DFT results

Compound; Symmetry; System; Theory; Remark; Result
CaMg2Au; Cmcm; -; PBEsol + spin-orbit coupling; -; "ρa(300 K) 12 micro-ohm cm; 300 K resistivity in the b direction 23 micro-ohm cm; ρc(300 K) 16 micro-ohm cm"
SrWO4; #125; negative charge carriers (e⁻); r2SCAN + spin-orbit coupling; -; "absolute Seebeck coefficient S(T = 900 K) at doping level N = 1e+18 cm⁻³ -714 μV/K; absolute Seebeck coefficient S(T = 900 K) at doping level N = 1e+19 cm⁻³ -516 μV/K; absolute Seebeck coefficient S(T = 900 K) at doping level N = 1e+20 cm⁻³ -321 μV/K; absolute Seebeck coefficient S(T = 900 K) at doping level N = 1e+21 cm⁻³ -155 μV/K"
ZnMnGa4S8; #81; -; r2SCAN meta-GGA; -; specific heat cv at 298 K 0.474 kJ/(kg K)
NiRhF4; P-1; -; r2SCAN+U and HSE06; -; "vibrational frequency with the highest IR intensity 399 cm⁻¹; absolute infrared intensity of the most intense band 408 km/mol; sum of IR intensities 1605 km/mol; highest LO frequency of the IR-active modes 657 cm⁻¹"
Si2BP; #122; -; r2SCAN + spin-orbit coupling; The undoped crystal's own electrons and holes change the coefficient by 10 μV/K or more up to 10¹⁸ per cm³ at 600 K and up to 10¹⁹ at 900 K, and the second set's often at heavier doping and lower temperature too. Those values hang on the gap, and on giving electrons and holes the same relaxation time. r2SCAN usually makes a gap too narrow. HSE06 gives these bands a gap of 0.93 eV; "Seebeck coefficient α at room temperature without doping -56 μV/K; Seebeck coefficient α at 600 K without doping -17 μV/K; Seebeck coefficient α at 900 K without doping 4 μV/K"
EuCrTeO6; #163; -; PBEsol+U; -; "ion-clamped dielectric constant 4.51; lattice contribution to the static dielectric constant 9.26; index of refraction 2.12; birefringence 0.162; normal-incidence reflectivity from ε∞ 0.130; αel 14.6 Å³ per formula unit"
NH4Al(CO3)(OH)2; Pnma; holes; HSE06 + spin-orbit coupling; -; "absolute Seebeck coefficient S(T = 900 K) at doping level N = 1e+18 cm⁻³ 805 μV/K; absolute Seebeck coefficient S(T = 900 K) at doping level N = 1e+19 cm⁻³ 607 μV/K; absolute Seebeck coefficient S(T = 900 K) at doping level N = 1e+20 cm⁻³ 409 μV/K; absolute Seebeck coefficient S(T = 900 K) at doping level N = 1e+21 cm⁻³ 210 μV/K"
AlNbO4; Pnc2; -; r2SCAN meta-GGA; -; "44 component of the elastic stiffness tensor in Voigt notation 69.7 GPa; 55 component of the elastic stiffness tensor in Voigt notation 58.4 GPa; 66 component of the elastic stiffness tensor in Voigt notation 111 GPa"
cubic TmH2; -; -; r2SCAN meta-GGA; -; ħω_ph at 50% of cumulative ρ(77 K) 15 meV
Cd3TeSe2; #43; for T = 300 K; r2SCAN+rVV10; -; "upper cut-off frequency enclosing 50% of the integrated spectral thermal conductivity κ(ω) for 100 nm grains 29 cm⁻¹; upper cut-off frequency enclosing 90% of the integrated spectral thermal conductivity κ(ω) for 100 nm grains 88 cm⁻¹"
Sb2Te2S; R-3m; electrons; HSE06 + spin-orbit coupling; -; "absolute Seebeck coefficient S(T = 600 K) at doping level N = 1e+18 cm⁻³ -209 μV/K; absolute Seebeck coefficient S(T = 600 K) at doping level N = 1e+19 cm⁻³ -157 μV/K; absolute Seebeck coefficient S(T = 600 K) at doping level N = 1e+20 cm⁻³ -90 μV/K"
Ce3MnGaS7; #173; for T = 300 K; r2SCAN meta-GGA; -; "a-axis lattice thermal conductivity 1.5 W m⁻¹ K⁻¹; phonon thermal conductivity along b 1.5 W m⁻¹ K⁻¹; c-axis phonon thermal conductivity kph 2.3 W m⁻¹ K⁻¹"
cotunnite-type MnF2; Pnma; -; r2SCAN+U; -; "root-mean-square displacement of Mn along one axis at 0 K 0.046 Å; root-mean-square displacement of F along one axis at 0 K 0.063 Å"
BaCu2O4; #88; -; r2SCAN meta-GGA; -; "avg. on-site spring constant k of Ba 109 N/m; avg. on-site spring constant k of Cu 380 N/m; avg. on-site spring constant k of O 204 N/m"
PdSbSe; P213; -; PBEsol + spin-orbit coupling; -; "superconducting gap parameter Δ 0.017 meV; London length λL 72 nm; coherence length ξ 3900 nm; renormalized Sommerfeld coefficient γ0(1 + λep) 4.3 mJ/(K² mol of formula units); Fermi-level density of states g(EF) summed over spin 0.45 per eV per atom; ħΩ_p 3.2 eV"
SrCuTaS4; P21/m; -; r2SCAN+rVV10; has imaginary modes; "most imaginary phonon frequency -40 cm⁻¹; phonon cutoff frequency 471 cm⁻¹; zone-center wavenumber νLO of the highest longitudinal mode 471 cm⁻¹"